First-principles data

formula  functional  900 K intrinsic carrier concentration [cm^-3]
2H β-GaSe  r²SCAN with spin–orbit coupling  8e+15